| Formula | System | Theory | Remark | Result |
|---|---|---|---|---|
| short-circuited Mo(110)/Hf0.5Zr0.5O2(001)/Mo(110) capacitor with a polar Pca2_1 film | 8 cation planes thick, ordered alloy, bcc Mo strained to fit the film, abrupt single-domain model, polarization counted from cubic fluorite, with 1/2 O removed and 1/2 N added for each outermost cation at its top interface | r2SCAN+rVV10 | not checked against measurements | interface-averaged electron Schottky barrier in the up-polarized state minus that in the down-polarized state 0.01 eV; energy per unit area for upward polarization relative to downward -0.11 J/m^2; top-electrode voltage that equalises the energies of the two polarisation states (to first order) 0.11 V |
| short-circuited Ru(0001)/Hf0.5Zr0.5O2(111)/Ru(0001) capacitor with a polar Pca2_1 film | 6 cation planes thick, ordered alloy, hcp Ru strained to fit the film, abrupt single-domain model, polarization counted from cubic fluorite, with 1/2 N added for each outermost cation at its top interface | PBEsol on r2SCAN+rVV10 geometries | not checked against measurements | interface-averaged electron Schottky barrier in the up-polarized state minus that in the down-polarized state -0.04 eV; energy per unit area for upward polarization relative to downward -0.46 J/m^2 |
| short-circuited W(110)/Hf0.5Zr0.5O2(001)/W(110) capacitor with a polar Pca2_1 film | 8 cation planes thick, ordered alloy, bcc W strained to fit the film, abrupt single-domain model, polarization counted from cubic fluorite, with 1/6 O removed for each outermost cation at its top interface | RPBE on r2SCAN+rVV10 geometries | not checked against measurements | interface-averaged electron Schottky barrier in the up-polarized state minus that in the down-polarized state -0.05 eV; energy per unit area for upward polarization relative to downward 0.09 J/m^2 |
| short-circuited CoAl/BaTiO3/CoAl (001) heterostructure with Co-terminated CoAl and with BaTiO3 in the tetragonal P4mm phase | 16 cation planes thick, ending in TiO2 below and BaO above, CsCl-type CoAl strained to fit the film, abrupt single-domain model | RPBE on r2SCAN+rVV10 geometries | not checked against measurements; carriers spilled into the film in r2SCAN+rVV10, so barriers and fields reflect a pinned band edge, not the interface; sensitive to spin | interface-averaged electron Schottky barrier in the up-polarized state minus that in the down-polarized state -0.03 eV |
| short-circuited SrRuO3/BaTiO3/SrRuO3 (001) capacitor with a tetragonal P4mm film and RuO2-terminated electrodes | 17 cation planes thick, ending in BaO, cubic perovskite SrRuO3 strained to fit the film, abrupt single-domain model, with Sr in place of all the outermost cations at its top interface | LDA on r2SCAN+rVV10 geometries | not checked against measurements; sensitive to spin; a band edge may be pinned at the Fermi level | interface-averaged electron Schottky barrier in the up-polarized state minus that in the down-polarized state -0.03 eV |
| parallel-plate capacitor of wurtzite-type Al0.67Sc0.33N(0001) with both Al(111) plates grounded | 8 cation planes thick, ordered alloy with zigzag chains of the rarer cation, fcc Al strained to fit the film, abrupt single-domain model, with 1 N removed and 1 O added for each outermost cation at its top interface | TASK on r2SCAN+rVV10 geometries | not checked against measurements; an electrode reconstructed; carriers spilled into the film in r2SCAN+rVV10, so barriers and fields reflect a pinned band edge, not the interface | interface-averaged electron Schottky barrier in the up-polarized state minus that in the down-polarized state -0.97 eV |
| a shorted capacitor of tetragonal (P4mm) PbTiO3 (001) between Pt(001) electrodes | 16 cation planes thick, ending in TiO2 below and PbO above, fcc Pt strained to fit the film, abrupt single-domain model | TASK on r2SCAN+rVV10 geometries | not checked against measurements; a band edge is near the Fermi level in r2SCAN+rVV10, so carriers may spill into the film | interface-averaged electron Schottky barrier in the up-polarized state minus that in the down-polarized state 0.35 eV |
| ferroelectric Pca2_1 Hf0.5Zr0.5O2(001) film sandwiched between Ti-terminated TiN(111) electrodes under short-circuit conditions | 8 cation planes thick, ordered alloy, rock-salt TiN strained to fit the film, abrupt single-domain model, polarization counted from cubic fluorite, with 1 O added for each outermost cation at its top interface | LDA on r2SCAN+rVV10 geometries | not checked against measurements; a band edge is near the Fermi level in r2SCAN+rVV10, so carriers may spill into the film | interface-averaged electron Schottky barrier in the up-polarized state minus that in the down-polarized state -0.32 eV |